Simulation summary

HSE06 predicts that Ga1 In1 Te1 (Imma) has a V/N of 29 Å^3/atom.

r²SCAN+U gives NiGeTeO6 (P-31c) a bulk modulus K of 160 GPa.

r²SCAN predicts that Ge1 In3 O6 (R-3) has a formation energy per atom of -1.7 eV per atom.

r²SCAN gives a Ni2 Sc2 Zn1(0 1 1) slab (Immm) (no spin) a work function φ of 3.4 eV.

Boltzmann equation in r²SCAN predicts that Cu2 S2 Si1 Te2 Zn1 (C2) has a ratio of coherence conductivity κc to total lattice thermal conductivity κL at room temperature (BTE with the r2SCAN functional) of 1.32 %, a r2SCAN Boltzmann-transport lattice thermal conductivity anisotropy (highest/lowest direction) at room temperature of 1.05, a lowest principal lattice thermal conductivity at room temperature from the phonon Boltzmann equation with r2SCAN force constants of 5.79 W/mK, an average relative linewidth ⟨Γ/ω⟩ at room temperature from the r2SCAN phonon Boltzmann equation of 2.41 % and a κl,avg (300 K, phonon BTE, r2SCAN) of 5.93 W/mK.

r²SCAN gives wurtzite SiC a BTE-calculated LTC along the a axis at room temperature using r2SCAN of 501.60 W/mK, a b-axis lattice thermal conductivity at room temperature from the Boltzmann transport equation with r2SCAN of 501.60 W/mK, a κL along c at room temperature (r2SCAN-BTE) of 428.99 W/mK, a Λ at κ_cum/κL = 0.5 (r2SCAN phonon BTE, 300 K) of 950.9 nm, a κL (avg., isotopically pure, 300 K, r2SCAN-BTE) of 537.84 W/mK and a τ_4ph⁻¹/τ_tot⁻¹ for heat-carrying modes (r2SCAN-BTE, T = 300 K) of 1.2 %. Measurements on SiC (4H, P63mc) find a thermal conductivity of 345 W/(m K) (single crystal, along c, 300 K, semi-insulating). Measurements on SiC (6H, P63mc) find a thermal conductivity of 490 W/(m K) (single crystal, in the basal plane, 300 K, high purity).

r²SCAN+rVV10 predicts that α-Mg2V2O7 has a mass density of 3.43 g cm⁻³, a ΔE vs. competing phases of -7 meV atom⁻¹ and a cohesion energy of 5.86 eV per atom. Measurements on Mg2V2O7 (triclinic, P-1) find a density of 3.26 g/cm³ (calculated from unit cell, X-ray).

r²SCAN, from the Fermi surface predicts that Sc2Ge3 (Immm) has an average unscreened plasma frequency of 4.37 eV.